Simulation summary

Within r²SCAN, SrPd₄Te₂ (P4₂/mnm) is found to have an EFG tensor eigenvalue Vzz for Sr of 3.16 ×10²¹ V/m², a η of the EFG at Sr of 0.64, an unsigned quadrupole coupling constant (QCC) of Sr of 23.3 MHz, a highest-frequency Sr NQR line of 3.75 MHz, an EFG tensor eigenvalue Vzz for Pd of -1.73 ×10²¹ V/m² and a η of the EFG at Pd of 0.05. Within r²SCAN, ZrAg4Zn5 (P4/mmm) is found to have a N_4d(EF) of Zr in states/(eV·Zr atom) of 1.29, a N_4d(EF) of Ag in states/(eV·Ag atom) of 0.037 and a N_3d(EF) of Zn in states/(eV·Zn atom) of 0.008.